Simulation summary

- (101) surface of α-cristobalite SiO2 with 4.9 Q³ silanols per nm², reaction O-H* + SiH2Me2 → O-SiHMe2* + H2 (first ligand exchange), 1.63 nm² cell: RPBE//r²SCAN+rVV10 (remark: r2SCAN+rVV10 missed its lab check on barriers) forward barrier from the adsorbed state 1.70 eV, energy of the transition state with respect to the infinitely separated reactants 1.89 eV, transition-state energy relative to the adsorbed products 2.47 eV, overall ΔE‡ including the desorption step (greatest rise from any state to any that follows it) 1.89 eV